Simulation summary

At the LAK on r2SCAN geometries level, an O atom (neighbours Ga at 1.85 Å (which has 4 O), Zn at 1.87 Å (3 O), In at 2.27 Å (6 O), In at 2.39 Å (6 O); 3.02 Å from the defect) at an O vacancy (charge 0; the missing O was bonded to 2 Ga and 1 Zn; nearest metals Ga at 1.6 Å, Ga at 1.6 Å, Zn at 2.0 Å, Zn at 3.8 Å and In at 3.8 Å) in amorphous InGaZnO4 (remark: such values missed their lab check; a learned potential made the glass) shows an oxygen-17 quadrupolar coupling C_Q of 2.98 MHz and an electric-field-gradient (EFG) asymmetry η of 0.34.